Simulation summary

| compound | symmetry | system | functional | remark | surface energy [J/m²] | measured |
|---|---|---|---|---|---|---|
| MgGeO2 | Pnma | (001) surface, 15.1 Å film | SevenNet-0 (machine-learned potential) | - | 0.3 | - |
| NiO | Fm-3m | (001) surface, 12.3 Å film | PBEsol+U | doubtful: it includes the strain energy of another functional's geometry | 0.1 | - |
| tetragonal Ti$_{2}$LaKO$_{6}$ | No. 121 | (100) surface plane, 8.2 Å film | MACE-MPA-0+D3(BJ) (machine-learned potential) | - | 1.2 | - |
| orthorhombic ordered In$_{0.5}$Ga$_{0.5}$As | No. 31 | (100) surface plane, 16.5 Å film | PET-OMat-S (machine-learned potential) | - | 0.4 | - |
| AgReO4 | I41/a | (001) surface, 5.8 Å film | r2SCAN | - | 0.3 | - |
| Ga2AsBi | P3m1 | (11-20) surface, 6.5 Å film | PBE | - | 0.3 | - |
| tetragonal ZrO$_{2}$ | No. 137 | (100) surface plane, 16.3 Å film | MACE-MPA-0 (machine-learned potential) | - | 1.0 | ZrO2 (tetragonal, P42/nmc): mean surface energy 0.9 J/m² (nanostructure, surface enthalpy, nanocrystalline samples, area from XRD crystallite size, oxide melt solution calorimetry) |
| Ta2V3CN4 | I4/mmm | (110) surface, 6.3 Å film | r2SCAN | doubtful: it includes the strain energy of another functional's geometry | 1.3 | - |